[detailed balance with unit sticking on r2SCAN+rVV10//rev-vdW-DF2] MoO2F adsorbed on Mo(110) (remark: the same calculation in rev-vdW-DF2 missed its lab check on binding energies): lg(k_des/s⁻¹) at T = 200 °C = -41.9, lg(k_des/s⁻¹) at T = 300 °C = -31.5, lg(k_des/s⁻¹) at T = 400 °C = -24.2
[transition-state theory on r2SCAN+rVV10] pristine W(110), reaction Hf(MeCp)2Me(OMe) → Hf(MeCp)2(OMe)* + Me* (Hf(MeCp)2Me(OMe) = methoxo(methyl)bis(methylcyclopentadienyl)hafnium) at a full inhibitor layer of (dimethylamino)trimethylsilane (bound by SiMe3(NMe2) → SiC5H14N* + ½ H2; 2.0 per nm²), less one molecule per cell,, 1.48 nm² periodic slab, gas held at 10 Pa (remark: not checked against measurements; from a constrained structure, not a true saddle; the product can fall back, so it assumes a further step that takes 1 s; with estimated vibrations): lg(r_net / s⁻¹) per site, competing pathways excluded, T = 150 °C = 3.8, lg(r_net / s⁻¹) per site, competing pathways excluded, T = 250 °C = 3.4, lg(r_net / s⁻¹) per site, competing pathways excluded, T = 350 °C = 2.2
[r2SCAN ΔSCF on r2SCAN+rVV10 geometries] bare (110) face of RuAl, surface Ru atom (bonded to 6 Al and 4 Ru, and to N and Hf of the adsorbate; 0.2 Å above the adsorbate-free surface's top heavy atom) beside intact adsorbed HfCp(NMe2)3, coverage = 1.00/nm2 (remark: its lab check passed, but had no case like this; partly dissociated, with a bond stretched by over 18%; its calibration, in a metal, may not carry over; at best metastable, as a reacted form is lower): Ru 3d5/2 core-level binding energy relative to E_F (calibrated against one experimental peak) = 278.97 eV
[ωB97M-V//ωB97X-D3(BJ)] gaseous BrF4⁺, cation of: bromine tetrafluoride: ground state multiplicity M = 1
[ωB97M-V//ωB97X-D3(BJ)] Te⁻ + O dissociation channel of gas-phase TeO⁻ (remark: not checked against measurements): reaction energy for dissociation at 0 K = 3.40 eV
[r2SCAN meta-GGA] Pca2₁ ZrO2, (111) film, ε_biax = +3%, homogeneous ferroelectric switching, layer-swapping path (polar to spacer, spacer to polar) (remark: not checked against measurements; another path to the same state is lower): activation barrier for ferroelectric switching = 39.0 meV per formula unit
[scalar-relativistic r2SCAN] an isolated pair of neutral Kr and Rh atoms, lowest electronic state found, relative to the separate atoms (remark: not checked against measurements): pair potential V(r) at r = 0.3 Å = 9879.1 eV, pair potential V(r) at r = 0.35 Å = 6643.9 eV, pair potential V(r) at r = 0.4 Å = 4706.0 eV, pair potential V(r) at r = 0.45 Å = 3344.9 eV, pair potential V(r) at r = 0.5 Å = 2386.1 eV, pair potential V(r) at r = 0.6 Å = 1315.4 eV
[transition-state theory on r2SCAN+rVV10 (no better than guessing on published processes)] uncovered Mo(110) compared with OH/NH-terminated β-Si3N4(0001) (6.0 and 6.0 per nm² respectively), initial uptake of MoCl5 after the inhibitor acetylacetone (enol) (100 Pa; a layer with a one-molecule gap in each cell wherever it stays), precursor gas at 10 Pa (remark: this method missed its lab check on sticking probabilities; first steps on ideal surfaces, not a film's selectivity; the limits are for a further step that takes 1 s or no time; the slab has a lower form; this approach missed its lab check on selectivity; uptake on Mo(110) may be too high; uptake on hydroxylated Si3N4 may be too high): lower bound of log10 of the Mo(110)-to-hydroxylated-Si3N4 uptake-rate ratio at 250 °C = 0.0, upper bound on log₁₀(r_Mo(110)/r_Si3N4) for hydroxylated Si3N4 at 250 °C = 4.8
[scalar-relativistic ωB97M-V] system of two uncharged Rh atoms in free space, head-on impact, CM-frame energies, lowest electronic state obtained (remark: not checked against measurements): apsis of the collision at 1 eV = 1.801 Å, apsis of the collision at 3 eV = 1.711 Å, apsis of the collision at 10 eV = 1.561 Å, apsis of the collision at 30 eV = 1.371 Å, apsis of the collision at 100 eV = 1.131 Å, apsis of the collision at 300 eV = 0.913 Å
[rev-vdW-DF2] decomposition of adsorbed Si2H6 to adsorbed SiH3SiH2 and adsorbed H on silicon-terminated tetragonal MoSi2(112) with 16.9 extra silicon atoms preadsorbed per square nanometer, A = 1.24 nm² (remark: this method missed its lab check on clean surfaces' barriers; the layer has a lower arrangement that the search missed; the surface itself rearranges; counts from the reactant's rearranged layer; it binds differently on the clean surface): ΔE_a,app (covered − clean), with gas-phase reference states = -0.13 eV
[rev-vdW-DF2] the reaction SiF2I2* → SiF2I* + I* on Si-terminated C54-TiSi2(111): TS Si···I distance (bond cleavage) = 2.61 Å, abs(ν_imag) at the TS, rigid slab = 62 cm⁻¹, net Bader charge of the adsorbate at the transition state = -0.19 e, ZPE correction to E_a,fwd = -0.02 eV
[HSE06 on r2SCAN geometries] amorphous In-Ga oxide (In:Ga = 1:2), In atom (neighbours O at 2.08, 2.14, 2.17, 2.17 and 2.23 Å; nearest metal Ga at 3.14 Å; 4.77 Å from the defect) at an O vacancy holding one H (charge 0; as H on metal; the missing O was bonded to 2 Ga; nearest metals Ga at 1.6 Å, Ga at 1.9 Å, Ga at 2.6 Å, In at 3.2 Å and Ga at 3.5 Å) (remark: not checked against measurements; a learned potential made the glass; it may ionize in a larger cell; this method's Ga and In couplings were 30 to 70% too small in two measured radicals; the isotropic part lacks core polarization; this form is never the stable one in HSE06): isotropic part of the ¹¹⁵In hyperfine tensor = 83.3 MHz, ¹¹⁵In A-tensor principal value (smallest by absolute value) = 81.7 MHz, ¹¹⁵In HFCC (intermediate-magnitude principal component) = 82.0 MHz, principal hyperfine parameter A_ii of ¹¹⁵In (largest in magnitude) = 86.2 MHz